DFT results

hexagonal Ba3Nb6Si4O26(0001) slab [P-62m, No. 189], top layer 6 O, then 3 Nb, from the bulk band edges by HSE06 → ionization potential 9.1 eV
trigonal FeAl2F9(0001) slab [P-3m1, No. 164], top layer a half-occupied layer of F, then Al, from the bulk band edges by r²SCAN+U → ionization potential 11.9 eV
rhombohedral MgMnGa2O6(11-20) slab [R3, No. 146], top layer O, then O, O and MgMnGa2, from the bulk band edges by HSE06 → ionization potential 8.7 eV
tetragonal BaLa2ZnO5(102) slab [I4/mcm, No. 140], top layer La, then O, from the bulk band edges by r2SCAN → ionization potential 4.1 eV